First-principles data

monoclinic TlAsP₂Se₆ [P2₁], lattice parameters set to TlAsP₂S₆ values
functional: DFT (PBEsol)
electron band mass: 0.31 mₑ

rhombohedral NiMn₂TiO₆ [R3]
functional: DFT (r2SCAN)
electron band mass: 3.12 mₑ